DFT results

formula, case, method, remark, result
amorphous SiO2 with 4.1 OH/nm², "(cyclopentadienyl)tris(dimethylamido)hafnium adsorbed on a full inhibitor layer of pivalic acid (bound by tBuCOOH + OH* → C5H9O2* + H2O; 2.8 per nm²), 1.45 nm² surface unit cell", transition-state theory on r2SCAN+rVV10, not checked against measurements; one patch of a glass that a learned potential made; the slab has a lower form; with estimated vibrations, "Arrhenius E_des for intact molecular desorption at 250 °C 0.78 eV; log10 of the desorption prefactor of the molecularly adsorbed species in s⁻¹ at 250 °C 19.1; lg(k_des/s⁻¹), molecular desorption, T = 150 °C 9.8; lg(k_des/s⁻¹), molecular desorption, T = 250 °C 11.6; lg(k_des/s⁻¹), molecular desorption, T = 350 °C 12.8"
amorphous Si3N4 with 4.3 NH2 and 4.3 NH per nm², "dicarbonyl(cyclopentadienyl)(ethyl)ruthenium adsorbed on a full inhibitor layer of acetic acid (bound by AcOH + NH2* → C2H3O2* + NH3; 4.3 per nm²), 1.16 nm² cell", transition-state theory on ωB97M-V//r2SCAN+rVV10, not checked against measurements; one patch of a glass that a learned potential made; the slab has a lower form; with estimated vibrations, "Arrhenius E_des for intact molecular desorption at 250 °C 0.82 eV; lg(k_des/s⁻¹), molecular desorption, T = 150 °C 8.1; lg(k_des/s⁻¹), molecular desorption, T = 250 °C 10.0; lg(k_des/s⁻¹), molecular desorption, T = 350 °C 11.3"
bare W(110), "HfCl4 adsorbed on a full inhibitor layer of CF3COOH (bound by CF3COOH → C2OF3* + O* + ½ H2; 3.4 per nm²), less one molecule per cell,, 1.48 nm² cell", transition-state theory on r2SCAN+rVV10, not checked against measurements; with estimated vibrations, "Arrhenius E_des for intact molecular desorption at 250 °C 1.51 eV; log10 of the desorption prefactor of the molecularly adsorbed species in s⁻¹ at 250 °C 18.3; lg(k_des/s⁻¹), molecular desorption, T = 150 °C 0.4; lg(k_des/s⁻¹), molecular desorption, T = 250 °C 3.8; lg(k_des/s⁻¹), molecular desorption, T = 350 °C 6.1"